Simulation summary

compound; space group; case; theory; remark; result; observed
BSb; F-43m, no. 216; -; DFT (PBEsol); -; "harmonic average of the effective mass of holes over crystal directions 0.203 m0; shear modulus (VRH average) 85.85 GPa; E_Hill 202.9 GPa; second-order elastic constant C11 192.8 GPa; second-order elastic constant C12 63.07 GPa; second-order elastic constant C44 103.6 GPa"; -
TiSi3C4; P3m1, no. 156; -; DFT (PBEsol); -; "harmonic average of the effective mass of holes over crystal directions 0.724 m0; shear modulus (VRH average) 91.10 GPa; E_Hill 237.9 GPa; second-order elastic constant C11 414.4 GPa; second-order elastic constant C12 111.5 GPa"; -
beta-cristobalite SiO2; I-42d, no. 122; -; DFT (PBEsol); -; "harmonic average of the effective mass of holes over crystal directions 3.149 m0; shear modulus (VRH average) 28.21 GPa; E_Hill 59.06 GPa; second-order elastic constant C11 82.02 GPa; second-order elastic constant C12 -41.69 GPa"; SiO2 (amorphous, fused quartz): shear modulus 31 GPa (293 K), Young's modulus 73 GPa
TiSiO4; I-4m2; -; DFT (PBEsol); doubtful; harmonic average of the effective mass of holes over crystal directions 4.008 m0; -
Sr2ClF3; Pn-3m; -; DFT (PBEsol); doubtful; harmonic average of the effective mass of holes over crystal directions 1.421 m0; -
ZnSiN2; R-3m, no. 166; under biaxial strain of -0.8% in the (0001) plane; DFT (PBEsol); -; "harmonic average of the effective mass of holes over crystal directions 0.662 m0; shear modulus (VRH average) 133.3 GPa; E_Hill 343.0 GPa; second-order elastic constant C11 581.5 GPa; second-order elastic constant C12 143.0 GPa"; -
zincblende SiC; -; +1% equibiaxial strain in (001), other strain components zero; r2SCAN meta-GGA; -; harmonic average of the effective mass of holes over crystal directions 0.454 m0; unstrained SiC (3C, F-43m): hole mass 0.45 m_e
CsAu; Pm-3m; +2.4% biaxial strain in the (110) plane, other dimensions held; TASK; -; harmonic average of the effective mass of holes over crystal directions 0.286 m0; -
NaInSe2; R-3m, no. 166; lattice parameters set to NaInS2 values; DFT (PBEsol); -; harmonic average of the effective mass of holes over crystal directions 0.566 m0; -
famatinite-type Ga3AlAs4; -; -; PBEsol+D3(BJ); -; harmonic average of the effective mass of holes over crystal directions 0.135 m0; -
antifluorite Li2Se; -; under biaxial strain of +0.5% in the (001) plane; GLLB-SC; -; harmonic average of the effective mass of holes over crystal directions 0.672 m0; -
rock-salt MgSe; Fm-3m; -; DFT (PBE); -; harmonic average of the effective mass of holes over crystal directions 0.355 m0; -